First-principles data

With r2SCAN meta-GGA, we obtain for a (110) slab of pyrochlore Gd₂Ru₂O₇ an adsorption energy of NH3 on a metal or metalloid ion of -1.62 eV.
With r²SCAN+U, we obtain for the (100) surface of CaMnO3 [Pnma] (remark: with the NH3 split) an adsorption energy of NH3 on a metal or metalloid ion of -1.35 eV.
With r²SCAN+U, we obtain for a (100) slab of spinel Ni₂GeO₄ (remark: with the NH3 split) an adsorption energy of NH3 on a metal or metalloid ion of -1.67 eV.
With r2SCAN meta-GGA, we obtain for the (130) surface of Ni3(AsO4)2 [Cmce] (on: cation) (remark: with the NH3 split) an adsorption energy of NH3 on a metal or metalloid ion of -2.29 eV.
Calculations on a (10-1) slab of Mg₂Ta₂O₇ [P2₁/c, #14] with r2SCAN meta-GGA yield an adsorption energy of NH3 on a metal or metalloid ion of -1.38 eV.
With r²SCAN+U, we obtain for a (121) slab of perovskite ScVO₃ an adsorption energy of NH3 on a metal or metalloid ion of -1.35 eV.